Task: estimate the r²SCAN result for the (301) surface plane of Y10Ga2TeS7 (Pm) (remark: on the second side of (301), N next to Y, H to Ga and Y).
Answer: r2SCAN activation energy for dissociation of adsorbed NH3 0.83 eV, r2SCAN transition-state energy for NH3 dissociation -0.18 eV and r²SCAN co-adsorption energy of adjacent NH3 fragments -1.14 eV

Task: estimate the r2SCAN+U result for PbCu3O4 (Pm-3n).
Answer: rigidity modulus 41 GPa and elastic modulus (E) 112 GPa

Q: What does r²SCAN give for Cs2Cu2SnO4 (C2/c)?
A: The net spin moment is 0.00 μ_B/atom.

Q: What does r²SCAN give for Fe3Ni4Sb4 (P-43m)?
A: The ΔEf is -0.07 eV atom⁻¹.

Task: estimate the r2SCAN+rVV10 result for CsRbTl2Te4 (I422).
Answer: bulk modulus K 19 GPa

Q: What does r²SCAN give for Nb3Se4 (P6_3/m)?
A: The bulk modulus K is 77 GPa.

Task: estimate the r²SCAN result for the (112) surface plane of YbPtInGa (Pnma) (remark: on (112), nearest to Pt).
Answer: Ea(H2(g) dissociative adsorption, r2SCAN) 0.04 eV

Task: estimate the RPBE result for the (001) surface plane of FeNi15Cu4 (P2_1/m).
Answer: RPBE adsorption energy of O 0.15 eV, energy of adsorption of CO (GGA-RPBE) -1.07 eV and DFT-RPBE adsorption energy of atomic oxygen minus that of CO 1.22 eV

Q: What does r2SCAN+rVV10 give for Tl2HfO3 (P-3)?
A: The bulk modulus K is 45 GPa.

Task: estimate the r²SCAN result for the (100) surface plane of KNiCr4S8 (C2/m).
Answer: WF 4.06 eV

Q: What does PBEsol give for BaB2C2 (P4/mbm)?
A: The rigidity modulus is 81 GPa and the elastic modulus (E) is 201 GPa.

Q: What does r²SCAN give for V8GeSi9As6 (Pmm2)?
A: The ΔEf is -0.42 eV atom⁻¹.